Simulation summary

MoGeSi [Fdd2] by r2SCAN meta-GGA => formation energy from the elements -0.15 eV/atom